Calculated properties

MoAs [P-6m2, hexagonal] (-3% axial strain in the [0001] direction) was studied in DFT (PBEsol), where its electron-phonon resistivity at 300 K equals 12.9 uOhm cm.
PbMg4S3Se2 [C2/m, monoclinic] was studied in DFT (r2SCAN), where its ΔEf equals -1.36 eV per atom.
Within DFT (r2SCAN), kesterite-type Li2CuPS4 is found to have a lowest ω_opt(Γ) (< 0 if imaginary) of 90.01 cm⁻¹, an average electronic part of the relative permittivity of 5.214, an isotropically averaged refractive index n(λ → ∞) of 2.283 and a ne − no of 0.140.
Within HISS, MnAl2 [P6/mmm, hexagonal] (remark: not the ground state) is found to have a calculated band gap Eg of 0.00 eV.